Formula  Space group  System  measured  Theory  Calculated band gap E$_{g}$ [eV]
ordered MgS$_{0.2}$Se$_{0.8}$  Immm  +2.4% uniaxial strain along [010]  -  B1WC  2.7
KZn2BS3Cl2  R32, rhombohedral  -  -  DFT (LDA)  2.8
RbCuCl$_{2}$  P4/nmm  -  -  DFT-PBEsol  1.5
β-As2Te3  R-3m  +1.6% biaxial strain in the (0001) plane, other dimensions held  unstrained As2Te3 (monoclinic, C2/m): band gap = 1.0 eV (0 K)  r2SCAN+rVV10  0.2